Computed values

| formula | space group | functional | result | observed |
|---|---|---|---|---|
| C₁₈H₁₆BrS₈ | P1̄ | r2SCAN+rVV10 | unscreened Drude plasma frequency ħω_p 0.79 eV; minimum Drude plasma frequency over polarization directions 0.05 eV; position of the lowest plasmon resonance 0.57 eV; energy width of the transparent range above the plasmon 1.99 eV; absorptance averaged over the solar spectrum in the opaque limit 86 %; visible light transmission (VLT) through a 10 nm film 81 % | - |
| C14 NbFe₂ | - | DFT (r2SCAN) | ε1 at 633 nm 1.9; dielectric loss factor ε″ at 633 nm wavelength 34 | - |
| ZrTi₄Ni₂ | Cmmm | DFT (r2SCAN) | shear modulus of elasticity 42.2 GPa; Young's modulus E 115 GPa; lateral contraction ratio ν 0.36; mass density 5.82 g/cm^3; B 135 GPa; universal anisotropic index 0.32 | - |
| ordered Mg₀.₅Zn₁.₅IrSi | P3m1 | DFT (r2SCAN) | imaginary part of the interband dielectric function at 3 eV 14; imaginary part of the interband dielectric function at 5 eV 9.8 | - |
| Hf₃Zr₄TaN₈ | R3̄m | DFT (r2SCAN) | imaginary part of the interband dielectric function at 3 eV 1.2; imaginary part of the interband dielectric function at 5 eV 3.0 | - |
| FeCo₆ | I4/mmm | DFT (r2SCAN) | relative change in magnetic moment per unit volumetric strain, (dM/M)/(dV/V) 0.56; B 195 GPa | - |
| Ca₂Rh₂Al | Immm | DFT (r2SCAN) | Vzz(Al) 4.46 ×10²¹ V/m²; EFG asymmetry parameter η at the Al site 0.47; absolute value of eQV_zz/h at the aluminum nucleus 15.8 MHz; highest nuclear quadrupole resonance frequency of aluminum 4.56 MHz | - |
| K₂Pu₂Br₇ | Cmmm | r2SCAN+rVV10 | formation enthalpy -1.92 eV per atom | - |
| ZrRhAs | Pnma | DFT (r2SCAN) | absorptance averaged over the solar spectrum in the opaque limit 46 %; visible light transmission (VLT) through a 10 nm film 20 %; spectral width of the hyperbolic regime 0.00 eV; mean imaginary part of the interband dielectric function from 800 to 2500 nm 28 | - |
| CdAsP | I212121 | DFT (r2SCAN) | K/μ 1.89; longitudinal wave velocity 4.00 km/s; shear wave velocity 2.23 km/s; Debye sound velocity vD 2.48 km/s; Debye temperature 257 K; minimum lattice thermal conductivity κ_min 0.57 W m⁻¹ K⁻¹ | - |
| CaCu₂In₅ | Immm | DFT (r2SCAN) | mean atoms-in-molecules (AIM) charge on Ca 1.43 e; mean atoms-in-molecules (AIM) charge on Cu -0.52 e; mean atoms-in-molecules (AIM) charge on In -0.08 e | - |
| Ba6BiSb2I3 | C2/m | r2SCAN+rVV10 | occupation n_5p per Ba atom 6.0; occupied Ba 5p band center relative to the valence band maximum -13.41 eV; occupation n_6s per Bi atom 1.8; occupied Bi 6s band center relative to the valence band maximum -8.98 eV; occupation n_6p per Bi atom 5.0; occupied Bi 6p band center relative to the valence band maximum -0.44 eV | - |
| Rh4IrZn5 | P4/mmm | DFT (r2SCAN) | λ at the reflectance dip 600 nm; dip reflectance 41 % | - |
| C₁₈H₁₆BrNO₄ | P2₁ | r2SCAN+rVV10 | average Bader volume of C 9.7 Å^3; average Bader volume of H 6.2 Å^3; average Bader volume of O 16.8 Å^3; average Bader volume of N 11.1 Å^3; average Bader volume of Br 34.6 Å^3 | - |
| CsVI₃ | P6₃/mmc | r2SCAN+U+rVV10 | effective hole mass parallel to the ab plane 7.1 m_0; c-axis hole effective mass 2.6 m_0 | - |
| Ba₂Sr₆RhAu | Fm3̄m | DFT (r2SCAN) | formation enthalpy -0.26 eV per atom | - |
| GaGeI₃ | Cmcm | hybrid DFT (HSE06) | computed minimum direct energy gap 2.35 eV; computed SOC-corrected band gap 2.05 eV; computed min. direct gap (incl. SOC) 2.13 eV | - |
| C₂H₂Cs₂N₁₀ | P2₁2₁2₁ | hybrid DFT (HSE06) | computed E_gap 5.40 eV | - |
| La2Ru2Ge | C2/c | DFT (r2SCAN) | occupation n_4s per Ge atom 1.4; DOS-weighted average of E − EF over occupied Ge 4s states -8.97 eV; occupation n_4p per Ge atom 2.7; DOS-weighted average of E − EF over occupied Ge 4p states -3.03 eV | - |
| NiAs-type BaO | P6₃/mmc | r2SCAN + spin-orbit coupling | Eg (r2SCAN+SOC) 2.90 eV | BaO (rocksalt, Fm-3m): band gap = 4.0 eV |
| C₁₀H₈N₂O₄S | P1̄ | r2SCAN+rVV10 | electron effective mass m* along a direction tilted 22° from the reciprocal axis a* 4.6 m_0; electron effective mass at 19° from the b axis 15 m_0; electron effective mass in a direction tilted 6 degrees from the perpendicular to the ab plane 22 m_0 | - |
| Sc3CuN | Cmcm | DFT (r2SCAN) | bulk modulus B 108 GPa | - |
| CsRbSe₅ | Cm | r2SCAN+rVV10 | absolute value of eQV_zz/h at the rubidium nucleus 8.28 MHz; highest nuclear quadrupole resonance frequency of rubidium 4.14 MHz | - |
| YAuO₃ | Pbcm | DFT (r2SCAN) | energy spacing of the two uppermost valence bands 0.00 eV | - |